Computed values

compound	case	functional	remark	result
otherwise Cl-covered Si(001) with a (2×1) reconstruction	reaction SbCl3(g) → SbCl2* + Cl* (dissociative adsorption) at the two atoms of one dimer (bare Si and bare Si), 2.36 nm² surface cell	RPBE//r2SCAN+rVV10	not checked against measurements	ΔE_ads before reaction (negative if bound) 0.33 eV; product energy referenced to the separated reactants -0.97 eV
(101) surface of α-cristobalite SiO₂ with a single-silanol density of 4.9 nm⁻²	etch step (*O)2SiF2 + NH3(g) → (*O)SiF2(NH2) + *OH (NH3 breaking the Si-O back bond; once the site has reacted with 1 HF), 1.63 nm² surface cell	HSE06-D3(BJ)//r2SCAN+rVV10 with a CCSD(T) cluster correction	not checked against measurements	energy of adsorption before reaction (negative = favourable) -0.68 eV; relative energy of the product (separated reactants = 0) 0.35 eV